Task: estimate the GGA-PBE result for CoNiAl2 (P2/m) (-0.75% biaxial strain in the (010) plane).
Answer: magnetic moment 0.18 μB per atom

Q: What does PET-OMAD-S (machine-learned potential) give for Cd<sub>4</sub>Rh<sub>2</sub>HgSi (R3m)?
A: The bulk modulus is 72 GPa.